| Formula | Space group | Case | Theory | Remark | Result |
|---|---|---|---|---|---|
| WTiO$_{4}$(1 0 0) surface | No. 18 | 7.0-Å-thick slab | PBEsol+DMFT | - | largest persistent d-electron local moment in the paramagnet 0.187 μ_B; maximum equal-time d-shell moment 1.289 μ_B; mass enhancement factor 1.106 |
| NiGaAlO4 | Imma | neutral Ga-on-Ni antisite, 28-atom cell | PBEsol+DMFT | not the ground state | largest persistent d-electron local moment in the paramagnet 1.889 μ_B; maximum equal-time d-shell moment 1.923 μ_B |
| Mn$_{5}$FeCo$_{6}$(0 1 0) surface | No. 65 | 6.0-Å-thick slab | PBEsol+DMFT | - | largest persistent d-electron local moment in the paramagnet 3.656 μ_B; maximum equal-time d-shell moment 3.789 μ_B |
| Tl$_{3}$CoCl$_{5}$ | No. 140 | - | PBEsol+DMFT | - | largest persistent d-electron local moment in the paramagnet 2.868 μ_B; maximum equal-time d-shell moment 2.893 μ_B |
| NaLiTiTeO$_{6}$ | No. 146 | - | PBEsol+DMFT | - | largest persistent d-electron local moment in the paramagnet 0.000 μ_B; maximum equal-time d-shell moment 1.156 μ_B |
| lambda-MnO$_{2}$(0 0 1) surface | - | 8.0-Å-thick slab | PBEsol+DMFT | not the ground state | largest persistent d-electron local moment in the paramagnet 2.914 μ_B; maximum equal-time d-shell moment 3.117 μ_B |
| Ba2CoB2O6 | C2/m | (010) surface, 7.9 Å film | PBEsol+DMFT | not the ground state | largest persistent d-electron local moment in the paramagnet 2.901 μ_B; maximum equal-time d-shell moment 2.919 μ_B |
| Cr5Ir | P4/mmm | - | PBEsol+DMFT | - | largest persistent d-electron local moment in the paramagnet 0.412 μ_B; maximum equal-time d-shell moment 2.025 μ_B |
| Co$_{8}$Au(0 0 1) surface | No. 139 | 3.5-Å-thick slab | PBEsol+DMFT | - | largest persistent d-electron local moment in the paramagnet 1.430 μ_B; maximum equal-time d-shell moment 1.804 μ_B; mass enhancement factor 4.913 |
| RuCd$_{6}$ | No. 225 | - | PBEsol+DMFT | - | largest persistent d-electron local moment in the paramagnet 0.150 μ_B; maximum equal-time d-shell moment 1.370 μ_B; mass enhancement factor 1.118 |
| MnNi2Zn | Fm-3m | (110) surface, 4.0 Å film | PBEsol+DMFT | - | largest persistent d-electron local moment in the paramagnet 3.894 μ_B; maximum equal-time d-shell moment 3.971 μ_B |
| Ba$_{3}$NiSb$_{2}$O$_{9}$ | No. 164 | - | PBEsol+DMFT | - | largest persistent d-electron local moment in the paramagnet 1.864 μ_B; maximum equal-time d-shell moment 1.901 μ_B |